{"formula": "Cs2K2HgAs2", "sg": "R-3m", "case": "neutral K vacancy, 28-atom cell", "xc": "MS-B86bl", "net spin moment of the cell [μB]": 1, "largest spin moment on one atom [μB]": 0.084}
{"formula": "cubic TeZn", "case": "Zn-site vanadium, doped with 25% vanadium", "xc": "r2SCAN", "net spin moment of the cell [μB]": 3, "largest spin moment on one atom [μB]": 2.667}
{"formula": "zinc-blende CdTe", "case": "Re(Cd), substitution level 1/16", "xc": "PBEsol", "remark": "doubtful", "net spin moment of the cell [μB]": 0.750, "largest spin moment on one atom [μB]": 0.360}
{"formula": "MgCd2ZnO4", "sg": "P1", "case": "neutral Mg vacancy, 32-atom cell", "xc": "vdW-DF2", "net spin moment of the cell [μB]": 1.997, "largest spin moment on one atom [μB]": 0.336}
{"formula": "wolframite-type NiMoO4", "sg": "P2/c", "case": "Ta substituting for Mo, 1 in 4", "xc": "Hartree-Fock", "remark": "doubtful", "net spin moment of the cell [μB]": 7}
{"formula": "Al2B5N7", "sg": "Cm", "case": "V(B)× (site 1 of 3), simulation box of 42 atoms", "xc": "r2SCAN+rVV10", "net spin moment of the cell [μB]": 2.999, "largest spin moment on one atom [μB]": 0.693}
{"formula": "BrI2La", "sg": "P2_1/m", "case": "V(La)×, simulation box of 32 atoms", "xc": "PBEsol", "remark": "doubtful: the moment doesn't fit the electron count, so bands are partly filled on this k-mesh", "net spin moment of the cell [μB]": 0.725, "largest spin moment on one atom [μB]": 0.225}
{"formula": "Bi4Ta2O11", "sg": "P-1", "case": "Zn substituting for Bi (site 3 of 4), 1 in 8", "xc": "r2SCAN", "net spin moment of the cell [μB]": 1, "largest spin moment on one atom [μB]": 0.154}
{"formula": "stannite-type Cu2SiTe4Zn", "case": "Co(Zn), substitution level 1/4", "xc": "r2SCAN+rVV10", "net spin moment of the cell [μB]": 3, "largest spin moment on one atom [μB]": 2.262}
{"formula": "NiAl", "sg": "P-3m1", "case": "neutral Al-on-Ni antisite (next to 3 Al and 9 Ni), 54-atom cell", "xc": "PBEsol", "remark": "doubtful", "net spin moment of the cell [μB]": 4.344}
{"formula": "Cs2Fe2I7Te", "sg": "P1", "case": "dopants close together", "xc": "WC", "remark": "not the ground state", "net spin moment of the cell [μB]": 20, "largest spin moment on one atom [μB]": 3.669}
{"formula": "Ga2S2Te", "sg": "I4_1md", "case": "Se(Ga), substitution level 1/12", "xc": "vdW-DF2", "net spin moment of the cell [μB]": 1, "largest spin moment on one atom [μB]": 0.379}
{"formula": "Br2I2Pt", "sg": "C2/m", "case": "Te(Br), substitution level 1/10", "xc": "r2SCAN+D3(BJ)", "net spin moment of the cell [μB]": 1, "largest spin moment on one atom [μB]": 0.501}
{"formula": "LuO3Y", "sg": "Cm", "case": "Zr(Lu) (site 2 of 3), substitution level 1/6", "xc": "PBEsol", "net spin moment of the cell [μB]": 0.958, "largest spin moment on one atom [μB]": 0.257}
{"formula": "AuP5Sr8", "sg": "I-4", "case": "V(P)× (site 1 of 2), simulation box of 28 atoms", "xc": "DD-RSH-CAM", "net spin moment of the cell [μB]": 1, "largest spin moment on one atom [μB]": 0.032}
{"formula": "Al2Se3TeZn", "sg": "P1", "case": "Ag(Zn), substitution level 1/5", "xc": "BLYP+D3(BJ)", "net spin moment of the cell [μB]": 0.997, "largest spin moment on one atom [μB]": 0.350}
{"formula": "O3OsTl", "sg": "R-3", "case": "Tl(Os)×, simulation box of 40 atoms", "xc": "rMS-RPBEl", "net spin moment of the cell [μB]": 1, "largest spin moment on one atom [μB]": 1.154}
{"formula": "Ba2O6SnTi", "sg": "Pmm2", "case": "P(O) (site 1 of 5), substitution level 1/24", "xc": "MS-PBEl", "net spin moment of the cell [μB]": 1, "largest spin moment on one atom [μB]": 0.342}
{"formula": "FePtSb2Zr2", "sg": "I-42d", "case": "Mn(Fe), substitution level 1/4", "xc": "r2SCAN", "remark": "doubtful", "net spin moment of the cell [μB]": 1, "largest spin moment on one atom [μB]": 1.731}
{"formula": "GdTe6Tl9", "sg": "I4/m", "case": "Zn(Tl) (9-fold site), substitution level 1/18", "xc": "HSE06", "remark": "doubtful", "net spin moment of the cell [μB]": 14.25, "largest spin moment on one atom [μB]": 7.082}
{"formula": "orthorhombic GeMgN2", "sg": "Pna2_1", "case": "In(Ge), substitution level 1/8", "xc": "MVS", "net spin moment of the cell [μB]": 0.928, "largest spin moment on one atom [μB]": 0.149}
{"formula": "GeS2", "sg": "I-42d", "case": "Ir(Ge), substitution level 1/10", "xc": "LDA", "net spin moment of the cell [μB]": 0.997, "largest spin moment on one atom [μB]": 0.387}
{"formula": "CaGa2O4", "sg": "Fd-3m", "case": "Na(Ca), substitution level 1/4", "xc": "r2SCAN", "net spin moment of the cell [μB]": 1, "largest spin moment on one atom [μB]": 0.210}
{"formula": "GaAlPSb", "sg": "P-4m2", "case": "neutral P-on-Ga antisite, 32-atom cell", "xc": "HSEsol", "remark": "doubtful", "net spin moment of the cell [μB]": 0.252, "largest spin moment on one atom [μB]": 0.044}
{"formula": "CuLa3S7Si", "sg": "P6_3", "case": "Bi(Si), substitution level 1/4", "xc": "optB86b-vdW", "net spin moment of the cell [μB]": 1.002, "largest spin moment on one atom [μB]": 0.143}
{"formula": "K3PtH5", "sg": "P4/mbm", "case": "Fe substituting for Pt, 1 in 4", "xc": "AM05", "net spin moment of the cell [μB]": 2, "largest spin moment on one atom [μB]": 2.006}
{"formula": "Fe9Al15O32", "sg": "C2/m", "case": "N substituting for O (site 11 of 12), 1 in 32", "xc": "HSE06", "remark": "not the ground state", "net spin moment of the cell [μB]": 38, "largest spin moment on one atom [μB]": 4.074}
{"formula": "Cu2ZnGeTe4", "sg": "I-4", "case": "Co substituting for Ge, 1 in 4", "xc": "r2SCAN+rVV10", "remark": "doubtful: the moment doesn't fit the electron count, so bands are partly filled on this k-mesh", "net spin moment of the cell [μB]": 1.712, "largest spin moment on one atom [μB]": 2.075}
{"formula": "CLiNS", "sg": "Pnma", "case": "C(S)×, simulation box of 32 atoms", "xc": "mBEEF", "net spin moment of the cell [μB]": 2.004, "largest spin moment on one atom [μB]": 0.667}
{"formula": "Gd2O7Si2", "sg": "C2/m", "case": "Sb(Si), substitution level 1/6", "xc": "PBEsol", "net spin moment of the cell [μB]": 43, "largest spin moment on one atom [μB]": 6.869}
{"formula": "Cs3CoCl5", "sg": "I4/mcm", "case": "Br substituting for Cl (next to 1 Co), 1 in 20", "xc": "r2SCAN", "net spin moment of the cell [μB]": 12, "largest spin moment on one atom [μB]": 2.543}
{"formula": "CaOF", "sg": "C2/m", "case": "Cl substituting for O, 1 in 8", "xc": "rMS-RPBEl", "net spin moment of the cell [μB]": 1, "largest spin moment on one atom [μB]": 0.646}